We ran SCAN on trigonal In$_{6}$P$_{3}$As$_{2}$Sb in P3m1 and found that its calculated HOMO-LUMO energy gap ΔE$_{HL}$ is 0.000 eV.